We ran PBEsol on LaNb3O9 in Pna21 and found that its density is 5.16 g/cc and its formation energy with respect to competing phases is 24 meV atom⁻¹.
When B24Ba3La in Im-3m, No. 229 is calculated with r2SCAN, the density is 4.43 g/cc, the formation energy with respect to competing phases is 1 meV atom⁻¹, the cohesive energy Ec is 6.20 eV atom⁻¹ and the DOS at EF is 0.05 per eV per atom.
We ran r2SCAN on Al12Ba7K2O24Te in R3m, No. 160 and found that its density is 3.49 g/cc, its formation energy with respect to competing phases is 12 meV atom⁻¹ and its cohesive energy Ec is 5.93 eV atom⁻¹.
When CaW4Ru45Os6 in P-6m2 is calculated with r2SCAN, the density is 13.84 g/cc, the formation energy with respect to competing phases is 48 meV atom⁻¹ and the DOS at EF is 0.83 per eV per atom.
We ran revTPSS on Be16Pd3Zn5 in P-43m, No. 215 and found that its density is 5.67 g/cc and its DOS at EF is 0.13 per eV per atom.
When BeSO4 (anhydrous beryllium sulfate) in R-3, No. 148 is calculated with r2SCAN+rVV10, the density is 2.52 g/cc, the formation energy with respect to competing phases is 37 meV atom⁻¹ and the cohesive energy Ec is 5.04 eV atom⁻¹. Experiment gives BeSO4 (α, tetragonal, I-4) a density of 2.44 g/cm³.
When Al9CsRh2 in P6/mmm, No. 191 is calculated with r2SCAN, the density is 4.12 g/cc, the formation energy with respect to competing phases is 23 meV atom⁻¹, the cohesive energy Ec is 4.11 eV atom⁻¹ and the DOS at EF is 0.25 per eV per atom.
We ran r2SCAN on BiKLaO6Sc in Pc, No. 7 and found that its density is 6.31 g/cc, its formation energy with respect to competing phases is 14 meV atom⁻¹ and its cohesive energy Ec is 5.36 eV atom⁻¹.
We ran r2SCAN on monoclinic AlGaO3 and found that its density is 4.89 g/cc and its cohesive energy Ec is 5.69 eV atom⁻¹.
When W2ReGa in P4/nmm is calculated with r2SCAN, the density is 17.12 g/cc, the formation energy with respect to competing phases is -5 meV atom⁻¹, the cohesive energy Ec is 6.61 eV atom⁻¹ and the DOS at EF is 0.25 per eV per atom.
When I4K6Pd in R-3c, No. 167 is calculated with r2SCAN+rVV10, the density is 3.09 g/cc, the formation energy with respect to competing phases is 102 meV atom⁻¹ and the cohesive energy Ec is 2.57 eV atom⁻¹.
We ran r2SCAN+rVV10 on CsGeLaS2Th in P3m1, No. 156 and found that its density is 5.73 g/cc, its formation energy with respect to competing phases is 56 meV atom⁻¹ and its cohesive energy Ec is 5.30 eV atom⁻¹.
When Be2Si2YZr in P-3m1, No. 164 is calculated with r2SCAN, the density is 4.42 g/cc, the formation energy with respect to competing phases is 10 meV atom⁻¹, the cohesive energy Ec is 5.19 eV atom⁻¹ and the DOS at EF is 0.30 per eV per atom.
We ran r2SCAN on TaNiGe in F-43m and found that its density is 11.18 g/cc, its cohesive energy Ec is 5.74 eV atom⁻¹ and its DOS at EF is 0.682 per eV per atom.
When IrO4Pd in P2/m, No. 10 is calculated with r2SCAN, the density is 9.40 g/cc, the formation energy with respect to competing phases is -20 meV atom⁻¹, the cohesive energy Ec is 4.48 eV atom⁻¹ and the DOS at EF is 0.18 per eV per atom.
We ran r2SCAN+rVV10 on Be3Te4Zn in P63mc, No. 186 and found that its density is 5.24 g/cc, its formation energy with respect to competing phases is 16 meV atom⁻¹ and its cohesive energy Ec is 3.37 eV atom⁻¹.